crystal & symmetry & functional & remark & alloy formation enthalpy from the Pm parent compounds In$_3$Ga$_5$As$_7$Sb and Al$_3$Ga$_5$As$_7$Sb [meV/atom] \\
\hline
AlIn$_2$Ga$_5$As$_7$Sb & Pm & HSE06 & doubtful: it includes the strain energy of another functional's geometry & 9.423 \\